crystal, symmetry, theory, minimum first-shell distance around Te [angstrom], longest Te bond length in the first coordination shell [angstrom]
SnGe₆SeTe₆, "Cm, no. 8", PBE, 2.833, 3.331
Pt₄S₃Se₄Te, "Pm, no. 6", rev-vdW-DF2, 2.594, 3.294
Cd₂SeTe, "Cm, no. 8", PBEsol, 2.777, 2.817
MgCdZn₂Te₄, "Cm, no. 8", PBE, 2.679, 2.856